First-principles data

MACE-MPA-0 (machine-learned potential) run on trigonal NaLi2AcP2 (P-3m1, No. 164), (0001) in-plane biaxial strain of -3% finished: atomic volume = 20 Å^3/atom
SevenNet-0 (machine-learned potential) run on trigonal SrMgAu2In2 (P-3m1, No. 164) finished: atomic volume = 25 Å^3/atom
DFT-PBEsol run on monoclinic HfW (P21/m, No. 11) finished: atomic volume = 18 Å^3/atom
DFT-HSE06 run on Cd2La2Sb2N (I4/mmm) finished: atomic volume = 26 Å^3/atom